First-principles data

At the Boltzmann equation in PET-MAD, on a structure that the potential relaxed and DFT didn't level, Pt2PbO6 [P-31m, trigonal] (temperature: 300, grain: 50) shows an off-diagonal share of the lattice thermal conductivity at 300 K in an MLIP-based BTE calculation of 2.13 %, a 4-phonon scattering normalised by total scattering for heat-transporting modes at 300 K (phonon Boltzmann equation, MLFF) of 4.4 %, a MFP below which phonons contribute 50% of κ_lat at 300 K (ML potential, BTE) of 43.2 nm, a BTE-calculated a-axis lattice thermal conductivity κ_L at T = 300 K using a machine learning potential (MLP) of 10.95 W/(m K), a lattice thermal conductivity along the b axis at 300 K from the Boltzmann transport equation with a machine-learning potential of 10.95 W/(m K) and a lattice thermal conductivity κ_L in the c direction at 300 K from the phonon BTE with a machine learning interatomic potential of 6.80 W/(m K). In experiments on Al2O3 (R-3c), the thermal conductivity is 0.3 W/(cm K) (corundum, in the basal plane, 298 K) and the thermal conductivity is 33 W/(m K) (α, corundum, single crystal, along c, undoped). At the Boltzmann equation in PET-MAD, on a structure that the potential relaxed and DFT didn't level, Al2O3 [R-3c] (temperature: 300) shows an off-diagonal share of the lattice thermal conductivity at 300 K in an MLIP-based BTE calculation of 2.32 %, a 4-phonon scattering normalised by total scattering for heat-transporting modes at 300 K (phonon Boltzmann equation, MLFF) of 3.9 %, a MFP below which phonons contribute 50% of κ_lat at 300 K (ML potential, BTE) of 38.6 nm, a BTE-calculated a-axis lattice thermal conductivity κ_L at T = 300 K using a machine learning potential (MLP) of 29.85 W/(m K), a lattice thermal conductivity along the b axis at 300 K from the Boltzmann transport equation with a machine-learning potential of 29.85 W/(m K) and a lattice thermal conductivity κ_L in the c direction at 300 K from the phonon BTE with a machine learning interatomic potential of 33.62 W/(m K). According to Boltzmann equation in PET-OMat, on a structure that the potential relaxed and DFT didn't, NiZn2SeO6 [R3, rhombohedral] (temperature: 300) has an off-diagonal share of the lattice thermal conductivity at 300 K in an MLIP-based BTE calculation of 10.58 %, a 4-phonon scattering normalised by total scattering for heat-transporting modes at 300 K (phonon Boltzmann equation, MLFF) of 10.7 %, a MFP below which phonons contribute 50% of κ_lat at 300 K (ML potential, BTE) of 22.2 nm, a BTE-calculated a-axis lattice thermal conductivity κ_L at T = 300 K using a machine learning potential (MLP) of 3.93 W/(m K), a lattice thermal conductivity along the b axis at 300 K from the Boltzmann transport equation with a machine-learning potential of 3.93 W/(m K) and a lattice thermal conductivity κ_L in the c direction at 300 K from the phonon BTE with a machine learning interatomic potential of 2.66 W/(m K). According to Boltzmann equation in PET-MAD, on a structure that the potential relaxed and DFT didn't, Rh2WO6 [P42/mnm] (temperature: 300) has an off-diagonal share of the lattice thermal conductivity at 300 K in an MLIP-based BTE calculation of 1.64 %, a 4-phonon scattering normalised by total scattering for heat-transporting modes at 300 K (phonon Boltzmann equation, MLFF) of 3.5 %, a MFP below which phonons contribute 50% of κ_lat at 300 K (ML potential, BTE) of 87.9 nm, a BTE-calculated a-axis lattice thermal conductivity κ_L at T = 300 K using a machine learning potential (MLP) of 23.58 W/(m K), a lattice thermal conductivity along the b axis at 300 K from the Boltzmann transport equation with a machine-learning potential of 23.58 W/(m K) and a lattice thermal conductivity κ_L in the c direction at 300 K from the phonon BTE with a machine learning interatomic potential of 18.27 W/(m K). According to Boltzmann equation in PET-MAD, on a structure that the potential relaxed and DFT didn't, Mg2LuCsSe4 [P-3m1, trigonal] (temperature: 300) has an off-diagonal share of the lattice thermal conductivity at 300 K in an MLIP-based BTE calculation of 2.00 %, a 4-phonon scattering normalised by total scattering for heat-transporting modes at 300 K (phonon Boltzmann equation, MLFF) of 9.0 %, a MFP below which phonons contribute 50% of κ_lat at 300 K (ML potential, BTE) of 27.2 nm, a BTE-calculated a-axis lattice thermal conductivity κ_L at T = 300 K using a machine learning potential (MLP) of 5.21 W/(m K), a lattice thermal conductivity along the b axis at 300 K from the Boltzmann transport equation with a machine-learning potential of 5.21 W/(m K) and a lattice thermal conductivity κ_L in the c direction at 300 K from the phonon BTE with a machine learning interatomic potential of 2.03 W/(m K). According to Boltzmann equation in PET-MAD, on a structure that the potential relaxed and DFT didn't, barium nickelate [P63/mmc, hexagonal] (temperature: 300) has an off-diagonal share of the lattice thermal conductivity at 300 K in an MLIP-based BTE calculation of 0.76 %, a 4-phonon scattering normalised by total scattering for heat-transporting modes at 300 K (phonon Boltzmann equation, MLFF) of 11.1 %, a MFP below which phonons contribute 50% of κ_lat at 300 K (ML potential, BTE) of 26.8 nm, a BTE-calculated a-axis lattice thermal conductivity κ_L at T = 300 K using a machine learning potential (MLP) of 3.14 W/(m K), a lattice thermal conductivity along the b axis at 300 K from the Boltzmann transport equation with a machine-learning potential of 3.14 W/(m K) and a lattice thermal conductivity κ_L in the c direction at 300 K from the phonon BTE with a machine learning interatomic potential of 45.36 W/(m K). At the Boltzmann equation in PET-MAD, on a structure that the potential relaxed and DFT didn't level, Be2Si2As3P [Pmm2, orthorhombic] (temperature: 300) shows an off-diagonal share of the lattice thermal conductivity at 300 K in an MLIP-based BTE calculation of 0.06 %, a 4-phonon scattering normalised by total scattering for heat-transporting modes at 300 K (phonon Boltzmann equation, MLFF) of 7.5 %, a MFP below which phonons contribute 50% of κ_lat at 300 K (ML potential, BTE) of 386.9 nm, a BTE-calculated a-axis lattice thermal conductivity κ_L at T = 300 K using a machine learning potential (MLP) of 118.95 W/(m K), a lattice thermal conductivity along the b axis at 300 K from the Boltzmann transport equation with a machine-learning potential of 117.10 W/(m K) and a lattice thermal conductivity κ_L in the c direction at 300 K from the phonon BTE with a machine learning interatomic potential of 68.31 W/(m K). According to Boltzmann equation in PET-MAD, on a structure that the potential relaxed and DFT didn't, CsCuO [I4/mmm] (temperature: 300) has an off-diagonal share of the lattice thermal conductivity at 300 K in an MLIP-based BTE calculation of 12.39 %, a 4-phonon scattering normalised by total scattering for heat-transporting modes at 300 K (phonon Boltzmann equation, MLFF) of 12.9 %, a MFP below which phonons contribute 50% of κ_lat at 300 K (ML potential, BTE) of 13.6 nm, a BTE-calculated a-axis lattice thermal conductivity κ_L at T = 300 K using a machine learning potential (MLP) of 1.07 W/(m K), a lattice thermal conductivity along the b axis at 300 K from the Boltzmann transport equation with a machine-learning potential of 1.07 W/(m K) and a lattice thermal conductivity κ_L in the c direction at 300 K from the phonon BTE with a machine learning interatomic potential of 1.36 W/(m K).